DFT results

Experimentally, MgB2O4 (phase not stated) has a refractive index of 1.605 (at 589 nm, least principal value). We ran HSE06, on the structure from r2SCAN+rVV10, of the electrons alone, at long wavelengths on MgB2O4 in C2/c and found that its Δn (HSE06) is 0.037 and its n$_{HSE06}$ is 1.682.
We ran HSE06, on the structure from r2SCAN+rVV10, of the electrons alone, at long wavelengths on Ga$_{2}$Se$_{5}$ in I4/m and found that its Δn (HSE06) is 0.608 and its n$_{HSE06}$ is 3.066.
In the lab, GeS (Pnma) shows a refractive index of 3.5 (single crystal, 298 K, zero-frequency limit, electronic part only). We ran HSE06, on the structure from r2SCAN+rVV10, of the electrons alone, at long wavelengths on orthorhombic GeS in Pnma and found that its Δn (HSE06) is 0.136 and its n$_{HSE06}$ is 3.192.
When tribarium silicate in I4/mcm is calculated with HSE06, on the structure from r2SCAN+rVV10, of the electrons alone, at long wavelengths, the Δn (HSE06) is 0.009 and the n$_{HSE06}$ is 1.854.
We ran HSE06, on the structure from r2SCAN, of the electrons alone, at long wavelengths on ZnBeO2 in Pna21 and found that its Δn (HSE06) is 0.029 and its n$_{HSE06}$ is 1.837.
When CdGe$_{2}$O$_{5}$ in P$\bar{1}$ is calculated with HSE06, on the structure from r2SCAN+rVV10, of the electrons alone, at long wavelengths, the Δn (HSE06) is 0.055 and the n$_{HSE06}$ is 1.922.
We ran HSE06, on the structure from r2SCAN, of the electrons alone, at long wavelengths on BaNd$_{2}$ZnO$_{5}$ in I4/mcm and found that its Δn (HSE06) is 0.018 and its n$_{HSE06}$ is 2.040.
When NaCuZrS$_{3}$ in Pnma is calculated with HSE06, on the structure from r2SCAN, of the electrons alone, at long wavelengths, the Δn (HSE06) is 0.619 and the n$_{HSE06}$ is 2.493.